Simulation summary

| Crystal | Case | Method | Remark | Result |
|---|---|---|---|---|
| a-Ga2O3 | Ga atom (bonded to 5 O; 2.37 Å from the defect) at interstitial H (charge -1; as a hydroxyl; nearest metals Ga at 2.4 Å, Ga at 2.5 Å, Ga at 2.7 Å, Ga at 3.3 Å and Ga at 3.3 Å) | HSE06 on r2SCAN geometries | such values missed their lab check; a learned potential made the glass; metals trap two of the electrons; includes a lasting rearrangement of the glass | ⁷¹Ga QCC (C_Q) 29.4 MHz |
| amorphous In-Ga-Zn oxide (In:Ga:Zn = 2:3:1) | Ga atom (bonded to 4 O at 1.84 to 1.96 Å), defect-free, quenched sample 3 | r²SCAN | such values missed their lab check; a learned potential made the glass | ⁷¹Ga QCC (C_Q) -23.9 MHz; η_Q 0.23 |
| amorphous In-Ga-Zn oxide (In:Ga:Zn = 3:2:1) | Ga atom (bonded to 5 O at 1.82 to 2.18 Å), defect-free, quenched sample 7 | r²SCAN | such values missed their lab check; a learned potential made the glass | ⁷¹Ga QCC (C_Q) -23.0 MHz; η_Q 0.67 |
| amorphous oxide of Ga and Zn in the atomic ratio 2:1 | Ga atom (bonded to 4 O; 2.67 Å from the defect) at an O vacancy (charge +2; the missing O was bonded to 2 Ga and 1 Zn; nearest metals Zn at 2.2 Å, Ga at 2.7 Å, Ga at 3.3 Å, Ga at 3.5 Å and Zn at 3.5 Å) | r²SCAN | such values missed their lab check; a learned potential made the glass | ⁷¹Ga QCC (C_Q) -14.5 MHz; η_Q 0.76 |
| amorphous 1:2:1 indium-gallium-zinc oxide | Ga atom (bonded to 5 O; to 4 O without the defect; 3.11 Å from the defect) at interstitial H (charge -1; as a hydroxyl; nearest metals Ga at 2.3 Å, Ga at 2.3 Å, Zn at 2.8 Å, Zn at 3.0 Å and In at 3.0 Å) | HSE06 on r2SCAN geometries | such values missed their lab check; a learned potential made the glass; metals trap two of the electrons, and in HSE06 such forms are almost never as stable as charge +1; includes a lasting rearrangement of the glass | ⁷¹Ga QCC (C_Q) -20.8 MHz |
| amorphous 2:1:2 indium-gallium-zinc oxide | Ga atom (with a share of the trapped electrons; neighbours O at 1.86, 1.90 and 1.93 Å; nearest metal Ga at 2.39 Å; 2.55 Å from the defect) at interstitial H (charge -1; as a hydroxyl; nearest metals Ga at 2.3 Å, Ga at 2.5 Å, Ga at 2.6 Å, Zn at 2.6 Å and In at 2.6 Å) | LAK on r2SCAN geometries | such values missed their lab check; a learned potential made the glass; metals trap two of the electrons, and in HSE06 such forms are almost never as stable as charge +1; includes a lasting rearrangement of the glass | ⁷¹Ga QCC (C_Q) 22.1 MHz; η_Q 0.85 |
| amorphous In-Ga-Zn oxide (In:Ga:Zn = 2:1:1) | Ga atom (neighbours O at 1.79, 1.86, 1.87 and 1.92 Å; nearest metal In at 3.02 Å; 3.35 Å from the defect) at interstitial H (charge +1; as a hydroxyl; nearest metals Ga at 2.4 Å, Ga at 2.6 Å, Ga at 2.8 Å, In at 3.1 Å and Zn at 3.1 Å) | HSE06 on r2SCAN geometries | such values missed their lab check; a learned potential made the glass | ⁷¹Ga QCC (C_Q) -16.4 MHz; η_Q 0.74 |
| amorphous 10:1:1 indium-gallium-zinc oxide | Ga atom (bonded to 4 O and 1 H; to 4 O without the defect; 1.64 Å from the defect) at an O vacancy holding two H (charge 0; as two H on metals; the missing O was bonded to 2 Ga and 1 Zn; nearest metals Ga at 1.6 Å, Ga at 2.1 Å, Zn at 2.1 Å, Ga at 3.2 Å and In at 3.5 Å) | r²SCAN | such values missed their lab check; a learned potential made the glass; includes a lasting rearrangement of the glass | ⁷¹Ga QCC (C_Q) -11.1 MHz; η_Q 0.31 |
| amorphous In-Ga oxide (In:Ga = 2:1) | Ga atom (bonded to 4 O; 2.51 Å from the defect) at interstitial H (charge -1; as H on metal; nearest metals Ga at 1.8 Å, In at 1.9 Å, Ga at 2.5 Å, Ga at 2.9 Å and Ga at 3.1 Å) | LAK on r2SCAN geometries | such values missed their lab check; a learned potential made the glass; usually not the lowest form at this charge | ⁷¹Ga QCC (C_Q) -10.4 MHz |
| amorphous oxide of Ga and Zn in the atomic ratio 1:2 | Ga atom (with a share of the trapped electrons; neighbours O at 1.90, 1.93 and 1.98 Å; nearest metal Zn at 2.46 Å; 1.5 Å from the defect) at an O vacancy (charge 0; the missing O was bonded to 1 Ga and 2 Zn; nearest metals Ga at 1.5 Å, Zn at 1.5 Å, Zn at 1.9 Å, Ga at 3.0 Å and Zn at 3.3 Å) | HSE06 on r2SCAN geometries | such values missed their lab check; a learned potential made the glass | ⁷¹Ga QCC (C_Q) -26.1 MHz; η_Q 0.70 |
| a-InGaZnO4 | Ga atom (neighbours O at 1.83, 1.86 and 1.88 Å; H at 1.56 Å; nearest metal Ga at 2.93 Å; 1.56 Å from the defect) at an O vacancy holding one H (charge -1; as H on metal; the missing O was bonded to 1 In, 2 Ga and 1 Zn; nearest metals Ga at 1.5 Å, Zn at 1.7 Å, In at 2.4 Å, Ga at 2.5 Å and Ga at 2.9 Å) | r²SCAN | such values missed their lab check; a learned potential made the glass; it may ionize in a larger cell; metals trap two of the electrons, and in HSE06 such forms are almost never as stable as charge +1; the sign means little, as η is near 1 | ⁷¹Ga QCC (C_Q) -11.5 MHz; η_Q 0.99 |
| amorphous 1:4:1 indium-gallium-zinc oxide | Ga atom (bonded to 5 O at 1.87 to 2.09 Å), undefected host, quenched structure no. 5 | r²SCAN | such values missed their lab check; a learned potential made the glass | ⁷¹Ga QCC (C_Q) -25.0 MHz; η_Q 0.30 |
| amorphous 1:3:2 indium-gallium-zinc oxide | Ga atom (bonded to 4 O; to 5 O without the defect; 3.44 Å from the defect) at an O vacancy holding one H (charge -1; as H on metal; the missing O was bonded to 2 Ga and 1 Zn; nearest metals Ga at 1.5 Å, Ga at 1.6 Å, Zn at 2.0 Å, Ga at 3.5 Å and Zn at 3.5 Å) | HSE06 on r2SCAN geometries | such values missed their lab check; a learned potential made the glass; metals trap two of the electrons, and in HSE06 such forms are almost never as stable as charge +1; the sign means little, as η is near 1 | ⁷¹Ga QCC (C_Q) -20.6 MHz |
| amorphous 3:1:2 indium-gallium-zinc oxide | Ga atom (with a share of the trapped electrons; neighbours O at 1.90, 1.91 and 1.92 Å; nearest metal In at 2.63 Å; 1.53 Å from the defect) at an O vacancy with one H 2.8 Å away (charge -1; as H on metal; the missing O was bonded to 1 In, 1 Ga and 2 Zn; the metals nearest to the vacant site are Ga at 1.5 Å, In at 1.8 Å, Zn at 2.7 Å, Zn at 2.9 Å and Zn at 3.0 Å) | r²SCAN | such values missed their lab check; a learned potential made the glass; it may ionize in a larger cell; metals trap two of the electrons, and in HSE06 such forms are almost never as stable as charge +1 | ⁷¹Ga QCC (C_Q) -22.2 MHz; η_Q 0.59 |
| amorphous oxide of In and Ga in the atomic ratio 1:5 | Ga atom (bonded to 4 O; 3.07 Å from the defect) at an O vacancy (charge +2; the missing O was bonded to 3 Ga; nearest metals Ga at 2.2 Å, Ga at 2.6 Å, Ga at 2.9 Å, Ga at 3.1 Å and Ga at 3.1 Å) | r²SCAN | such values missed their lab check; a learned potential made the glass | ⁷¹Ga QCC (C_Q) -18.0 MHz; η_Q 0.30 |
| amorphous oxide of In and Ga in the atomic ratio 1:1 | Ga atom (with a share of the trapped electrons; neighbours O at 1.88, 1.90 and 1.95 Å; nearest metal In at 2.70 Å; 4.09 Å from the defect) at interstitial H (charge -1; as a hydroxyl; nearest metals Ga at 2.3 Å, Ga at 2.5 Å, In at 2.6 Å, Ga at 2.6 Å and In at 2.9 Å) | LAK on r2SCAN geometries | such values missed their lab check; a learned potential made the glass; metals trap two of the electrons, and in HSE06 such forms are almost never as stable as charge +1; includes a lasting rearrangement of the glass | ⁷¹Ga QCC (C_Q) -16.1 MHz; η_Q 0.65 |
| amorphous oxide of In and Ga in the atomic ratio 3:1 | Ga atom (bonded to 4 O; to 5 O without the defect; 2.68 Å from the defect) at interstitial H (charge +1; as a hydroxyl; nearest metals Ga at 2.5 Å, In at 2.5 Å, Ga at 2.7 Å, In at 2.7 Å and Ga at 3.0 Å) | LAK on r2SCAN geometries | such values missed their lab check; a learned potential made the glass; includes a lasting rearrangement of the glass | ⁷¹Ga QCC (C_Q) 19.7 MHz |
| amorphous oxide of In and Ga in the atomic ratio 1:2 | Ga atom (bonded to 5 O; 3.40 Å from the defect) at an O vacancy (charge 0; the missing O was bonded to 2 In and 1 Ga; nearest metals Ga at 1.5 Å, In at 1.8 Å, In at 2.3 Å, Ga at 3.4 Å and Ga at 3.4 Å) | r²SCAN | such values missed their lab check; a learned potential made the glass | ⁷¹Ga QCC (C_Q) 26.8 MHz; η_Q 0.74 |
| amorphous Ga-Zn oxide (Ga:Zn = 5:1) | Ga atom (bonded to 4 O; 3.73 Å from the defect) at an O vacancy (charge +2; the missing O was bonded to 2 Ga and 1 Zn; nearest metals Ga at 2.0 Å, Ga at 2.1 Å, Zn at 2.5 Å, Ga at 3.6 Å and Zn at 3.7 Å) | r²SCAN | such values missed their lab check; a learned potential made the glass | ⁷¹Ga QCC (C_Q) -19.5 MHz; η_Q 0.87 |
| amorphous In-Ga-Zn oxide (In:Ga:Zn = 3:1:1) | Ga atom (bonded to 4 O; 3.51 Å from the defect) at an O vacancy (charge +2; the missing O was bonded to 2 In and 1 Ga; nearest metals Ga at 1.8 Å, In at 2.0 Å, In at 2.5 Å, In at 3.4 Å and Zn at 3.5 Å) | HSE06 on r2SCAN geometries | such values missed their lab check; a learned potential made the glass; includes a lasting rearrangement of the glass | ⁷¹Ga QCC (C_Q) -17.1 MHz |
| amorphous 1:3:6 indium-gallium-zinc oxide | Ga atom (bonded to 4 O; 2.52 Å from the defect) at interstitial H (charge +1; as a hydroxyl; nearest metals Ga at 2.4 Å, Ga at 2.5 Å, Zn at 2.6 Å, Zn at 2.7 Å and Ga at 2.9 Å) | LAK on r2SCAN geometries | such values missed their lab check; a learned potential made the glass | ⁷¹Ga QCC (C_Q) 18.0 MHz |
| amorphous oxide of Ga and Zn in the atomic ratio 1:1 | Ga atom (bonded to 4 O at 1.81 to 1.89 Å), undefected host, quenched structure no. 8 | HSE06 on r2SCAN geometries | such values missed their lab check; a learned potential made the glass | ⁷¹Ga QCC (C_Q) 15.7 MHz |
| amorphous oxide of Ga and Zn in the atomic ratio 1:5 | Ga atom (bonded to 4 O; 3.99 Å from the defect) at an O vacancy holding two H (charge 0; as two H on metals; the missing O was bonded to 4 Zn; nearest metals Zn at 2.0 Å, Zn at 2.1 Å, Zn at 2.4 Å, Zn at 2.8 Å and Zn at 2.9 Å) | r²SCAN | such values missed their lab check; a learned potential made the glass; includes a lasting rearrangement of the glass | ⁷¹Ga QCC (C_Q) -11.3 MHz; η_Q 0.60 |
| amorphous 2:1:3 indium-gallium-zinc oxide | Ga atom (bonded to 4 O; 3.68 Å from the defect) at an O vacancy holding two H (charge +2; as one H on metal and a hydroxyl; the missing O was bonded to 2 In and 2 Zn; nearest metals In at 2.1 Å, In at 2.2 Å, Zn at 2.6 Å, Zn at 3.1 Å and Zn at 3.2 Å) | LAK on r2SCAN geometries | such values missed their lab check; a learned potential made the glass | ⁷¹Ga QCC (C_Q) -9.3 MHz |